diamond cubic silicon [Fd-3m], Au_Si–Te_Si center, charge 0, spin 1/2, about Cs symmetry, nucleus: Te with 3 Si at 2.56 to 2.57 Å and 1 Au at 2.75 Å, part of the defect, 2.75 Å from the atom with the most spin / PBEsol on HSE06 geometries (remark: the isotropic part lacks core polarization; in a test radical the isotropic part was over 25% off the all-electron value) / isotropic ¹²⁵Te hyperfine coupling a: 54.2 MHz / anisotropic ¹²⁵Te hyperfine constant b (A∥ = a + 2b): 3.19 MHz
m-zirconia, Te_O, charge +1, spin 1/2, on the O site with 3 Zr at a mean 2.09 Å, about C1 symmetry, nucleus: Te with 2 O at 2.40 to 2.64 Å and 4 Zr at 2.60 to 2.96 Å, part of the defect and with the most spin / PBEsol on HSE06 geometries (remark: this charge is never the stable one; the isotropic part lacks core polarization; in a test radical the isotropic part was over 25% off the all-electron value) / isotropic ¹²⁵Te hyperfine coupling a: -159 MHz / anisotropic ¹²⁵Te hyperfine constant b (A∥ = a + 2b): -624 MHz